First-principles data

Q: What does PBE+D3(BJ) give for a neutral Te vacancy (VTe) (site 1 of 3) in monoclinic ordered GaTe0.5Se0.5 (#8) (supercell of 36 atoms)?
A: The average outward relaxation of the first-neighbor shell around the defect is -0.357 Å and the largest displacement magnitude among host-lattice atoms is 0.528 Å.

Q: What does r²SCAN give for a neutral Si vacancy (VSi) in hexagonal ordered Ge1.5Si1.5N4 (#174) (supercell of 28 atoms)?
A: The average outward relaxation of the first-neighbor shell around the defect is 0.120 Å and the largest displacement magnitude among host-lattice atoms is 0.302 Å.